DFT results

We ran SCAN on a 2D form of GaTeCl (Pnnm) (2 ML) and found that its electron effective mass is 0.30 m_0. When ordered In₀.₅Ga₀.₅Se (R3m) is calculated with DFT-LDA (remark: doubtful: the gap is so narrow that the bands may be inverted), the electron effective mass is 0.05 m_0. When a 2D form of NbS₂Cl₂ (C2/m) (1L) is calculated with DFT-LDA, the ionization potential (IP) is 5.83 eV. We ran r2SCAN meta-GGA on the Hᵢ⁰ defect in intermetallic W₂CuAl₅ (P4/mmm) (32 atoms per supercell) and found that its maximum atomic displacement in the host lattice is 0.090 Å. When a 2D form of TiSnS₂Se₂ (C2/m) (1L) is calculated with PBE+D3(BJ), the cleavage energy is 0.38 J m⁻². When a (0001) slab of α-quartz GeO₂ (9.5 Å slab) is calculated with HSE06@PBE, the conduction band minimum below the vacuum level is 4.40 eV. When GaAlAs2 (Cm) is calculated with r2SCAN meta-GGA, the lattice constant a is 6.948 Å, the cell length b is 12.03 Å, the c-axis length is 6.949 Å, the crystallographic density D_x is 4.485 g/cm3, the ⟨d_NN⟩ is 2.455 Å and the β (conventional cell) is 109.5 degrees. We ran PET-OMat-S (machine-learned potential) on a (010) slab of Pb₃Sn₂Se₂Te₃ (Imm2) (6.3 Å slab) and found that its surface energy is 0.07 J m⁻². We ran r2SCAN meta-GGA on Pb₄Si₄C₅Ge₃ (Pm) and found that its crystallographic density D_x is 6.894 g/cm3, its ⟨d_NN⟩ is 2.097 Å, its lattice constant a is 6.703 Å, its cell length b is 3.497 Å, its c-axis length is 12.53 Å and its β (conventional cell) is 90.97 degrees. When the P_As defect in thortveitite-type Mg₂As₂O₇ (substituted fraction x = 1/6) is calculated with WC, the calculated largest energy gap near the Fermi level is 3.181 eV and the calculated HOMO-LUMO energy gap ΔE_HL is 3.181 eV. When Cs3Sn2PbBr9 (P-3m1) is calculated with vdW-DF-C09, the electron effective mass is 0.11 m_0. We ran HSE06 hybrid DFT on LiAgNb₂O₆ (lithium silver niobium oxide) (R3) (remark: doubtful: it includes the strain energy of another functional's geometry) and found that its alloy formation enthalpy from the R3̄ parent compounds AgNbO₃ and LiNbO₃ is 20.23 meV/atom. We ran DFT (PBEsol) on MnVC₂ (manganese vanadium carbide) (P6̄m2) and found that its density of electronic states g(E) within roughly 0.4 eV on either side of the Fermi level is 0.436 states/eV per atom. When the (010) surface of Ga4AlAs5 (Cm) (4.1 Å film) is calculated with vdW-DF, the conduction band minimum below the vacuum level is 3.51 eV. We ran DFT-LDA on YScAl₂N₄ (yttrium scandium aluminum nitride) (Cmmm) (remark: doubtful: it includes the strain energy of another functional's geometry) and found that its alloy formation enthalpy from the Cmmm parent compounds YSc₃N₄ and YAl₃N₄ is 167.6 meV/atom. When the Cd_Al defect in cubic AlP (substituted fraction x = 1/27) is calculated with RPBE (remark: doubtful), the total magnetic moment per cell is 0.009 μB and the maximum atom-resolved spin moment is 0.001 μB.